At the DD-PBE0 on HSE06 geometries level, a F_i-F_O pair in monoclinic ZrO2 (P21/c, No. 14) (charge -1, spin 1/2, on the O site with 3 Zr at a mean 2.09 Å, about C1 symmetry, nucleus: Zr with 7 O at 2.07 to 2.32 Å, 3.37 Å from the atom with the most spin) (remark: hardly checked against measurements for such a metal; the orbital term is left out, and may be large; the isotropic part lacks core polarization) shows a ⁹¹Zr dipolar hyperfine term T (A∥ = a_iso + 2T) of 2.44 MHz.